Computed values

Calculations on model 2 of an O vacancy with added 2 H near the a-SiO₂/a-InGaZnO₄ interface (a-InGaZnO₄ side of interface 1, d = 6.6 Å) with HISS (remark: one site in one model; a nearby site is lower; a lower state of another sort isn't counted; a lower structure may be missing; the passivant doesn't stay bonded at the defect; includes a wider rearrangement of the stack; an unsure charge correction; not checked against measurements) yield an energy of reaction for passivation, atoms referenced to H₂ molecules, Fermi energy at midgap of a-InGaZnO₄ (negative = exothermic) of -7.49 eV.